| Compound | System | Method | Remark | Shortest interfacial Rh–Al bond, adsorbate Rh to surface Al [Å] | Shortest interfacial C–Al bond, adsorbate C to surface Al [Å] | Shortest interfacial O–Al bond, adsorbate O to surface Al [Å] | Longest Rh–C bond in the adsorbed species [Å] | max. C-C bond length (adsorbate) [Å] | Longest C–O bond in the adsorbed species [Å] |
|---|---|---|---|---|---|---|---|---|---|
| Rh(CH2CHCH2)(CO)2 adsorbed on Al/Rh-terminated RhAl(110) precovered with 15.8 Al per nm² | 1.01 nm² cell | rev-vdW-DF2 | the surface itself rearranges | 2.49 | 2.02 | 1.81 | 2.40 | 1.46 | 1.39 |